Computed values

InAl5P2BiAs3 [P1] | PBEsol | energy of mixing from InAl5P2Bi4 and InAl5P2As4 in the Cm structure: 10.38 meV/atom